Simulation summary

hexagonal YSi2 (10-11)/foordite SnNb2O6 (100) / r2SCAN+rVV10 / shortest distance across 3.02 Å / interface dipole 0.10 eV
hexagonal Sr (0001)/cubic LaAlO3 (110) / r2SCAN+rVV10 / shortest distance across 2.45 Å / interface dipole -0.24 eV
MgCu2-type ScNi2 (110)/cubic In2O3 (110) / r2SCAN+rVV10 / shortest distance across 1.97 Å / interface dipole -0.46 eV
orthorhombic LaRh (010)/cubic K2SiF6 (111) / r2SCAN+rVV10 / shortest distance across 2.87 Å / interface dipole 1.60 eV
I-4 Ti3Ge(110) on P21/c La2SiO5(100) / r2SCAN+rVV10 / shortest distance across 1.97 Å / interface dipole 2.14 eV
tetragonal MoSi2 (001)/orthorhombic perovskite BaTiO3 (100) / r2SCAN+rVV10 / shortest distance across 1.69 Å / interface dipole 0.47 eV
tetragonal CuMnAs (001)/orthorhombic Bi2TeO6 (010) / r2SCAN+rVV10 / shortest distance across 2.00 Å / interface dipole -1.05 eV
cubic ErSb (100)/trigonal HfS2 (0001) / r2SCAN+rVV10 / shortest distance across 2.94 Å / interface dipole -1.07 eV
P4/mbm Ta3B2(110) on P-3m1 MgBr2(0001) / r2SCAN+rVV10 / shortest distance across 3.19 Å / interface dipole 0.86 eV
cubic NiMnSb (111)/rhombohedral MoS2 (0001) / r2SCAN+rVV10 / shortest distance across 2.34 Å / interface dipole -1.35 eV
α-Ti3SiC2 (0001)/rhombohedral Bi2Se3 (0001) / r2SCAN+rVV10 / shortest distance across 2.51 Å / interface dipole -0.30 eV
MAX-phase Ti2GaN (10-11)/cubic BAs (110) / r2SCAN+rVV10 / shortest distance across 2.12 Å / interface dipole -0.97 eV